Within DFT-HSE06, InScSe2 [R-3m, rhombohedral] is found to have a volume of 25.6 Å³/atom.
The Ti_Rh× defect in Al2Fe2IrRhTi2 [P-4m2, tetragonal] (32-atom cell, from the pure elements) was studied in DFT-PBEsol, where its formation energy equals 2.50 eV.
BiBrCa4Te2 [I4/mmm, tetragonal] was studied in DFT-r2SCAN (remark: doubtful), where its electron effective mass equals 0.38 m_e.
Al3CuRh2(101) surface [P4/mmm, tetragonal] (11.2 Å film) was studied in HISS, where its calculated band gap equals 0.00 eV.